Computed values

- (001)-oriented polar orthorhombic Hf0.5Zr0.5O2 (space group Pca2_1) between short-circuited (110)-oriented molybdenum electrodes, 8 cation planes thick, ordered alloy, bcc Mo strained to fit the film, abrupt single-domain model, polarization counted from cubic fluorite, with Mo in place of all the outermost cations and 1 O added for each outermost cation at its top interface, polarized toward the top interface, at the interface that the polarization points away from: r2SCAN+rVV10 (remark: not checked against measurements) number of contacts from film O to electrode Mo, normalized by interface area 18.9 per nm², minimum d(O–Mo) across the interface (film O, electrode Mo) 2.06 Å, mean separation of film O and electrode Mo atoms in contact across the interface 2.18 Å, number of contacts from film Hf to electrode Mo, normalized by interface area 12.6 per nm², minimum d(Hf–Mo) across the interface (film Hf, electrode Mo) 2.96 Å, mean separation of film Hf and electrode Mo atoms in contact across the interface 3.43 Å